First-principles data

At the HSE06 level, the (101) surface plane of AuAgIn4 (P4/mmm) (slab thickness = 3.8 Å) shows a density of states N(E) averaged over approximately EF ± 0.2 eV of 0.343 states/eV per atom.